Simulation summary

compound, space group, case, method, remark, surface energy [J m⁻²]
La6Co2Ni, P-31m, "(10-10) surface, 11.9 Å film", DFT (r2SCAN), doubtful: it includes the strain energy of another functional's geometry, 0.93
Sn2Te5, No. 12, "(100) surface, t_film = 5.8 Å", DFT (LDA), doubtful: it includes the strain energy of another functional's geometry, 0.19
Y5Pd4In, No. 123, "(110) surface, t_film = 9.9 Å", MACE-MPA-0 (machine-learned potential), -, 0.82
Nb8Rh, No. 139, "(110) surface, t_film = 6.8 Å", PET-MAD-S 1.6 (machine-learned potential), -, 2.59
RuRh2Pt6, No. 12, "(010) surface, t_film = 7.7 Å", DFT (r2SCAN), -, 2.31
Sc4IrCoNi2, No. 166, "(11-20) surface, t_film = 11.1 Å", DFT-PBEsol, -, 1.65
Mg2Co3Ga, P63/mmc, "(10-10) surface, 8.4 Å film", hybrid DFT (HSE06), doubtful: it includes the strain energy of another functional's geometry, 1.44
BaLaNiRuO6, No. 82, "(100) surface, t_film = 11.1 Å", r2SCAN+rVV10, -, 1.45
Y3Bi2S, P-3m1, "(10-10) surface, 14.6 Å film", HSEsol, doubtful: it includes the strain energy of another functional's geometry, 1.26
KLiO, No. 64, "(001) surface, t_film = 12.8 Å", WC, doubtful: it includes the strain energy of another functional's geometry, 0.95
MoIr8, No. 139, "(100) surface, t_film = 8.1 Å", DFT-PBEsol, -, 3.41
In3GaN2As2, No. 8, "(010) surface, t_film = 3.8 Å", DFT (r2SCAN), -, 0.49